Computed values

In<sub>2</sub>IrMg<sub>6</sub> (space group No. 71) by r²SCAN → electron occupation of the 5d subshell per iridium atom 8.7, occupied Ir 5d band centre relative to E<sub>F</sub> -2.06 eV, electron occupation of the 5s subshell per indium atom 1.6, occupied In 5s band centre relative to E<sub>F</sub> -5.72 eV, electron occupation of the 5p subshell per indium atom 3.5, occupied In 5p band centre relative to E<sub>F</sub> -2.24 eV
RbAu2As (space group Cmcm) by r2SCAN+rVV10 shifted to the HSE06 gap → calculated onset energy in excess of the band gap E<sub>g</sub> 0.27 eV, direct absorption edge (α = 10 μm⁻¹) 2.05 eV, direct optical absorption coefficient α at λ = 589 nm 12 per μm, ideal solar cell efficiency η (thickness L = 0.5 μm, direct absorption) 23.1 %
AgPtScO4 (space group Imma) by r²SCAN → m*<sub>DOS</sub> (electrons) 1.4 m₀, effective conduction band density of states (300 K) 4e+19 cm^-3, energy separation between the two lowest conduction bands 0.03 eV, effective hole mass 2.1 m₀, DOS effective mass m*<sub>DOS</sub> (holes) 6.1 m₀, effective density of states in the valence band at 300 K 3.8e+20 cm^-3
InCu<sub>3</sub>O<sub>6</sub> (space group No. 65) by r2SCAN shifted to the HSE06 gap → calculated onset energy in excess of the band gap E<sub>g</sub> 0.08 eV, direct absorption edge (α = 10 μm⁻¹) 2.33 eV, direct optical absorption coefficient α at λ = 589 nm 3.7 per μm, ideal solar cell efficiency η (thickness L = 0.5 μm, direct absorption) 23.2 %
Pd<sub>3</sub>Ba<sub>2</sub>As<sub>3</sub> (space group No. 71) by r²SCAN → unscreened Drude plasma energy 3.24 eV, unscreened plasma energy (minimum over polarisation directions) 2.64 eV, lowest volume plasmon energy E<sub>p</sub> 12.36 eV, solar energy absorption of an opaque layer 55 %, fraction of daylight transmitted by a 10-nm-thick film 40 %, spectral width of the hyperbolic regime 0.00 eV
SnGa<sub>14</sub>Zn (space group No. 123) by r²SCAN → real part of the dielectric constant at a wavelength of 633 nm -60, imaginary part of the relative permittivity at 633 nm 20
Ir<sub>5</sub>MgSc<sub>4</sub> (space group No. 123) by r²SCAN → mean Bader charge on scandium atoms 1.63 e, mean Bader charge on magnesium atoms 1.62 e, mean Bader charge on iridium atoms -1.62 e
CuPd<sub>3</sub>Mg<sub>2</sub> (space group No. 123) by r²SCAN → mean Bader charge on magnesium atoms 1.59 e, mean Bader charge on palladium atoms -1.10 e, mean Bader charge on copper atoms 0.13 e
Pt<sub>3</sub>NiFe<sub>2</sub> (space group No. 65) by r²SCAN → K<sub>0</sub> 223 GPa
KBS<sub>3</sub> (space group No. 14) by r2SCAN shifted to the HSE06 gap → refractive index in the long-wavelength limit 2.02, ε<sub>∞</sub> 4.10, n at 589 nm 2.09, long-wavelength birefringence 0.267, birefringence Δn at 589 nm 0.309, Abbe coefficient 22
CeLiKO<sub>3</sub> (space group No. 11) by r²SCAN → electron effective mass m<sub>e</sub>* along the b direction 11 m₀
CaCoRuO6 (space group P312) by r2SCAN+U shifted to the HSE06 gap → calculated onset energy in excess of the band gap E<sub>g</sub> 0.17 eV, direct absorption edge (α = 10 μm⁻¹) 1.76 eV, direct optical absorption coefficient α at λ = 589 nm 63 per μm, ideal solar cell efficiency η (thickness L = 0.5 μm, direct absorption) 27.6 %
spinel cadmium chromium selenide (space group No. 227) by r2SCAN shifted to the HSE06 gap → direct optical absorption coefficient α at λ = 589 nm 8.0 per μm, ideal solar cell efficiency η (thickness L = 0.5 μm, direct absorption) 16.9 %
ZrCr<sub>2</sub>Tl<sub>3</sub>Se<sub>6</sub> (space group No. 12) by r2SCAN+rVV10 → electron occupation of the 4p subshell per selenium atom 4.6, occupied Se 4p band centre relative to E<sub>F</sub> -3.57 eV
Sn<sub>4</sub>V<sub>6</sub>Y (space group No. 166) by r²SCAN → volume per atom 18 Å³ per atom
NpNaCs<sub>2</sub>F<sub>6</sub> (space group No. 225) by r2SCAN+U → depth of the other spin channel's band edge below the valence band maximum 5.01 eV, CBM offset between the two spin channels 0.14 eV